At the PET-OMat-S (machine-learned potential) level, CuNi₂Ti (Fm3̄m, No. 225) shows a lowest optical phonon frequency at Γ (imaginary shown as negative) of 154.3 cm-1.
According to PBEsol, a sheet of Al₄TeSe₂S (+1% uniaxial strain in its plane, at right angles to a shortest lattice vector) has a lowest optical phonon frequency at Γ (imaginary shown as negative) of 55.97 cm-1.
At the PBE+D3(BJ) level, PdPb₂ (I4/mmm, No. 139) (remark: doubtful: differences from other cells or methods may come from unequal k-meshes, smearings or other settings) shows a lowest optical phonon frequency at Γ (imaginary shown as negative) of 50.95 cm-1.
According to r2SCAN, L12 SnPt₃ (Pm3̄m, No. 221) has a lowest optical phonon frequency at Γ (imaginary shown as negative) of 86.98 cm-1.
According to PBEsol, carborundum (SiC) (P3m1, No. 156) (+2.4% biaxial strain in the (10-10) plane) has a lowest optical phonon frequency at Γ (imaginary shown as negative) of 159.7 cm-1, an average high-frequency dielectric constant of 7.266 and a directionally averaged long-wavelength refractive index of 2.696. Experiment gives unstrained SiC (hexagonal (moissanite), P63mc) a refractive index of 2.65 (single crystal). Experiment gives unstrained SiC (phase not stated) an electronic permittivity of 6.7 (approximate).
At the PBE level, MoWO₆ (P4mm, No. 99) (+1.5% biaxial strain in the (001) plane, other dimensions held) (remark: doubtful) shows a lowest optical phonon frequency at Γ (imaginary shown as negative) of -453.1 cm-1.
At the PBE level, wurtzite gallium monophosphide shows a lowest optical phonon frequency at Γ (imaginary shown as negative) of 80.57 cm-1.
According to TPSS, Al₄SbAs₃ (P4̄3m, No. 215) has a lowest optical phonon frequency at Γ (imaginary shown as negative) of 83.20 cm-1.
According to PBEsol, hexagonal close-packed yttrium (-1.2% biaxial strain in the (0001) plane) has a lowest optical phonon frequency at Γ (imaginary shown as negative) of 85.31 cm-1.
According to MACE-MPA-0 (machine-learned potential), In2GeSiO7 (Cm) (+1.5% biaxial strain in the (100) plane) has a lowest optical phonon frequency at Γ (imaginary shown as negative) of 97.40 cm-1.
At the PBEsol level, tantalum monophosphide (TaP) (I4₁md, No. 109) shows a lowest optical phonon frequency at Γ (imaginary shown as negative) of 143.4 cm-1.
According to Stillinger-Weber (force field), Zn₃CdSTe₃ (Pm, No. 6) has a lowest optical phonon frequency at Γ (imaginary shown as negative) of 56.04 cm-1.
At the Stillinger-Weber (force field) level, HgZnSTe (R3m) shows a lowest optical phonon frequency at Γ (imaginary shown as negative) of 36.24 cm-1.
At the PBEsol level, a sheet of GeSe (+3% biaxial strain in its plane) shows a lowest optical phonon frequency at Γ (imaginary shown as negative) of 70.35 cm-1.
According to PET-MAD-S 1.6 (machine-learned potential), CaAlGaSe4 (I-4) has a lowest optical phonon frequency at Γ (imaginary shown as negative) of 74.49 cm-1.
At the Stillinger-Weber (force field) level, Zn₃HgTe₄ (Cm, No. 8) shows a lowest optical phonon frequency at Γ (imaginary shown as negative) of 48.46 cm-1.